Calculated properties

BaAg4Se3 (space group Cmcm) by DFT-r2SCAN → number of 4d electrons per silver atom in filled states 9.8, Ag 4d-band center vs. VBM (occupied states) -4.14 eV, number of 5p electrons per barium atom in filled states 6.0, Ba 5p-band center vs. VBM (occupied states) -13.38 eV, number of 4p electrons per selenium atom in filled states 5.0, Se 4p-band center vs. VBM (occupied states) -2.63 eV
Yb₂GeS₄ (space group No. 11) by DFT-r2SCAN → number of 5d electrons per ytterbium atom in filled states 1.5, number of 4f electrons per ytterbium atom in filled states 13.9, Yb 4f-band center vs. VBM (occupied states) -0.14 eV, number of 4s electrons per germanium atom in filled states 1.1, Ge 4s-band center vs. VBM (occupied states) -11.99 eV, number of 4p electrons per germanium atom in filled states 2.2
C₇H₅MnNO₅ (space group No. 14) by r²SCAN+rVV10 → number of 2p electrons per carbon atom in filled states 2.3, C 2p-band center vs. VBM (occupied states) -6.27 eV, number of 2p electrons per oxygen atom in filled states 4.8, O 2p-band center vs. VBM (occupied states) -5.01 eV
Ga₉Co₃Ho₂ (space group No. 63) by DFT-r2SCAN → number of 4p electrons per gallium atom in filled states 2.1, occupied Ga 4p band center relative to the Fermi level -3.76 eV
CuCs₅O₂Se (space group No. 123) by r²SCAN+rVV10 → number of 5p electrons per cesium atom in filled states 5.9, Cs 5p-band center vs. VBM (occupied states) -9.52 eV, number of 3d electrons per copper atom in filled states 9.5, Cu 3d-band center vs. VBM (occupied states) -1.97 eV, number of 2p electrons per oxygen atom in filled states 5.4, O 2p-band center vs. VBM (occupied states) -2.27 eV
Zn₄NbHf₅ (space group No. 123) by DFT-r2SCAN → number of 5d electrons per hafnium atom in filled states 3.4, occupied Hf 5d band center relative to the Fermi level -1.79 eV, number of 4d electrons per niobium atom in filled states 4.4, occupied Nb 4d band center relative to the Fermi level -1.46 eV, number of 3d electrons per zinc atom in filled states 9.9, occupied Zn 3d band center relative to the Fermi level -7.29 eV
Y₂CeCs₃Te₆ (space group No. 12) by r²SCAN+rVV10 → number of 5p electrons per cesium atom in filled states 6.0, Cs 5p-band center vs. VBM (occupied states) -9.26 eV, number of 5d electrons per cerium atom in filled states 1.8, number of 4f electrons per cerium atom in filled states 1.2, Ce 4f-band center vs. VBM (occupied states) -0.14 eV, number of 4d electrons per yttrium atom in filled states 1.8
CdFe(SO4)2 (space group C2/m) by r²SCAN+U → number of 4d electrons per cadmium atom in filled states 10, Cd 4d-band center vs. VBM (occupied states) -7.56 eV, number of 3d electrons per iron atom in filled states 6.2, Fe 3d-band center vs. VBM (occupied states) -3.13 eV, number of 3p electrons per sulfur atom in filled states 1.2, S 3p-band center vs. VBM (occupied states) -7.75 eV
PaInTl₂S₄ (space group No. 10) by r²SCAN+rVV10 → number of 6d electrons per protactinium atom in filled states 2.7, number of 5f electrons per protactinium atom in filled states 1.6, Pa 5f-band center vs. VBM (occupied states) -2.32 eV, number of 3p electrons per sulfur atom in filled states 4.4, S 3p-band center vs. VBM (occupied states) -3.34 eV
Mn₂Ca₃Si₄O₁₄ (space group No. 15) by r²SCAN+U → number of 3d electrons per manganese atom in filled states 4.9, Mn 3d-band center vs. VBM (occupied states) -3.26 eV, number of 3p electrons per silicon atom in filled states 0.9, Si 3p-band center vs. VBM (occupied states) -5.61 eV, number of 2p electrons per oxygen atom in filled states 5.2, O 2p-band center vs. VBM (occupied states) -3.72 eV
In3ThI7 (space group Cm) by r²SCAN+rVV10 → number of 5s electrons per indium atom in filled states 1.9, In 5s-band center vs. VBM (occupied states) -2.92 eV, number of 5p electrons per indium atom in filled states 1.0, number of 6d electrons per thorium atom in filled states 2.3, number of 5f electrons per thorium atom in filled states 0.6, Th 5f-band center vs. VBM (occupied states) -1.58 eV
ZnRu₅Y₂B₂ (space group No. 127) by DFT-r2SCAN → number of 2p electrons per boron atom in filled states 2.4, occupied B 2p band center relative to the Fermi level -3.60 eV